Simulation summary

| compound | case | method | remark | lasting change in total energy on going from the undisturbed target and free incident particle to the relaxed target plus any departed particles at rest [eV] |
|---|---|---|---|---|
| fluorinated monoclinic HfO2 ((-111) face) with 18.3 F per nm², after substitution of 2 F for O at 4.6 per nm² | one impact of a neutral 50 eV Ar atom, normal incidence at 0 K, aimed 0.1 Å off the highest Hf, the path missing an F 1.2 Å above the top by 1.35 Å and a second F 1.0 Å above the top by 1.67 Å | r²SCAN | not checked against measurements; a longer run might end differently; one trajectory, not a mean | 3.40 |